First-principles data

DFT (r2SCAN) predicts that an O vacancy near the interface of SiO2 on Si(111) (2.5 Å into the amorphous SiO2 from interface 2, at a site bonded to 2 Si) (remark: one site in one model; a metastable level in HSE06; a lower state of another sort isn't counted; the same calculation in HSE06 missed its lab check) has an ε(+2/+1) − E_VBM, Si of 0.37 eV.